Calculated properties

With PBEsol, we obtain for Fe_Cr in CrTi₂MoN₄ (P3m1) (1 out of 4) an electronic density of states near the Fermi level (within about 0.4 eV) of 0.556 states/eV per atom, a spin polarization near EF of 4.07 %, a net spin magnetic moment per cell of 3.89 μB and a largest on-site spin moment of 2.678 μB.
Calculations on neutral V_Mg (next to 2 Bi and 10 Mg) in Mg₁₄MnBi (P6̄m2) (pure-element reservoirs, 32-atom supercell) with SevenNet-l3i5 (machine-learned potential) yield a ΔEf of 0.39 eV.
With r²SCAN, we obtain for Pd_Au in La₂AuIn₈ (P4/mmm) (1 out of 4) an energy of substitution of -0.84 eV.
With SCAN, we obtain for a neutral Si vacancy in ZrPd2Si2 (I4/mmm) (25-atom cell, from the pure elements) (remark: doubtful: it includes the strain energy of another functional's geometry) a ΔEf of 2.35 eV.
With rev-vdW-DF2, we obtain for AgAuPdSn (F-43m) an electronic density of states near the Fermi level (within about 0.2 eV) of 0.398 states/eV per atom and an average vF of 8.256 10⁵ m/s.
With vdW-DF-C09, we obtain for Sr2MgAg3Al4 (P-4m2) an electronic density of states near the Fermi level (within about 0.4 eV) of 0.527 states/eV per atom.
Calculations on Cd substituting for Zn (site 6 of 8) in Zn8S5Te3 (P3m1) (1 in 32) with r²SCAN yield an energy of substitution of 0.18 eV.
Calculations on neutral Si_Rh in YRhPtSi₂ (I4̄m2) (supercell size: 25 atoms) with optPBE-vdW yield an electronic density of states near the Fermi level (within about 0.4 eV) of 0.466 states/eV per atom.
Calculations on a (112̄0)-oriented surface of NaLuSe₂ (R3̄m) (4.0-Å-thick slab) with LDA yield an electron affinity χ of 3.44 eV.
With r2SCAN+rVV10, we obtain for Cl_Se (next to 3 Cr and 1 Mn) in AgCr₄MnSe₈ (I4̄m2) (1 out of 16) an electronic density of states near the Fermi level (within about 0.4 eV) of 0.195 states/eV per atom, a spin polarization near EF of 74.55 %, a net spin magnetic moment per cell of 33 μB and a largest on-site spin moment of 4.402 μB.
Calculations on a (001)-oriented surface of Sc₂NO (C2/c) (4.4-Å-thick slab) with HISS yield a vacuum work function of 2.50 eV.
Calculations on a (001)-oriented surface of Mg₈Rh₂Au (C2/m) (12.4-Å-thick slab) with MACE-MPA-0 (machine-learned potential) yield a specific surface energy of 1.03 J/m².
Calculations on Ba₂Zn₂O₂SeTe (P3m1) with PBEsol yield a hole conductivity effective mass (directional harmonic mean) of 0.322 m_0, a G_VRH of 23.93 GPa, an E_VRH of 62.19 GPa, a C11 of 92.82 GPa and a C12 of 47.79 GPa.
With PBEsol, we obtain for Zn substituting for In (next to 3 In and 6 La) in La3Co2In4 (P3) (1 in 12) an electronic density of states near the Fermi level (within about 0.4 eV) of 0.835 states/eV per atom.
With r²SCAN, we obtain for a neutral Al vacancy in NiAs-type AlP (P63/mmc) (72-atom cell) an average outward displacement of the defect's nearest neighbors of 0.054 Å and a maximum displacement of a host atom from its unrelaxed position of 0.253 Å.
Calculations on Ba₄Au₂O (I4/mmm) with HSE06 yield a theoretical energy gap of 0.00 eV.
With r²SCAN, we obtain for a (001)-oriented surface of Mn₂Pt₆Ni (Fmmm) (11.6-Å-thick slab) (remark: not the ground state) a magnetization M of 1.16 μB/atom.
With N12, we obtain for a (110)-oriented surface of InCu₃O₂ (Cmce) (4.6-Å-thick slab) a theoretical lowest direct band-gap energy E_dir of 1.226 eV.
With r²SCAN, we obtain for Zn_Ga (5-fold site) in SrPtCuGa₂ (P4/nmm) (6.25% Zn-doped) a unit-cell parameter a of 4.406 Å, a c-axis lattice parameter of 9.957 Å, a mean dopant-site bond length (CN = 5) of 2.501 Å and a relative variation of the volume per atom of -0.107 %.
With B3LYP, we obtain for In_Ge in GeS₂ (P4₂/nmc) (1 out of 18) (remark: doubtful: the k-mesh, or the interpolation on it, may be too coarse) a theoretical largest energy gap near the Fermi level of 1.840 eV. Experimentally, undoped GeS2 (amorphous) has an optical gap of 3.07 eV.
Calculations on Ti_Zn (site 4 of 4) in 8H-ZnS (P6₃mc) (1 out of 24) with r2SCAN+D3(BJ) yield a theoretical ε(lowest unoccupied) − ε(highest occupied) of 0.687 eV.
Calculations on a (100)-oriented surface of Nb₂Ni (I4/mcm) (9.2-Å-thick slab) with PBEsol yield a specific surface energy of 2.77 J/m².
Calculations on a (112̄0)-oriented surface of CoPdNi₂ (R3m) (3.8-Å-thick slab) with r²SCAN yield an electronic density of states near the Fermi level (within about 0.2 eV) of 0.892 states/eV per atom, a spin polarization near EF of -60.74 % and a largest on-site spin moment of 2.206 μB.
Calculations on a (100)-oriented surface of Zr₃W₃N₄ (C2) (7.8-Å-thick slab) with HSE06 yield a theoretical energy gap of 0.00 eV.
With LDA, we obtain for P substituting for S (site 3 of 3) in wurtzite-stannite Cu2HgGeS4 (Pmn21) (1 in 16) a theoretical ε(lowest unoccupied) − ε(highest occupied) of 0.000 eV.
Calculations on a (101̄0)-oriented surface of Ta₂Mo (P3̄m1) (11.9-Å-thick slab) with r²SCAN yield a vacuum work function of 4.02 eV.
Calculations on Ge₂SeTe (R3m) with r²SCAN yield a hole conductivity effective mass (directional harmonic mean) of 0.251 m_0.
With PBEsol, we obtain for AuBiOS (Cmme) an E_f of -0.66 eV/atom.
With PBEsol, we obtain for a (001)-oriented surface of Co₂Ni₃ (I4/mmm) (17.5-Å-thick slab) a vacuum work function of 4.85 eV.
Calculations on a (001)-oriented surface of PtNi₂ (I4₁/amd) (5.5-Å-thick slab) with HSE06 (remark: doubtful: it includes the strain energy of another functional's geometry) yield a specific surface energy of 1.47 J/m².
Calculations on YCu₃Al₂ (Cmmm) with r²SCAN yield a unit-cell parameter a of 5.236 Å, a b of 8.755 Å and a c-axis lattice parameter of 4.100 Å.
Calculations on W₃TaMo₂Al₂ (Pmm2) with HSEsol yield a bulk modulus B of 261 GPa.